DFT results

monoclinic KLiSiS₃ [P2₁/c] by r2SCAN => ΔHf -1.2 eV atom⁻¹
tetragonal LaRh₂Ge₂ [I4/mmm] by PBEsol => phonon-limited temperature coefficient of resistivity α (300 K) 0.36 % per K